Compound  Symmetry  Case  Functional  Remark  Result
orthorhombic AlGaNAs  Pmm2, No. 25  Pmm2-ordered, unlike-pair fraction 44%  LDA  doubtful: it includes the strain energy of another functional's geometry  heat of formation -0.45 eV/atom
triclinic C7H7ClO4  P-1, No. 2  +3% biaxial strain parallel to (010)  r²SCAN+D3(BJ)  doubtful  electron band mass 6.42 mₑ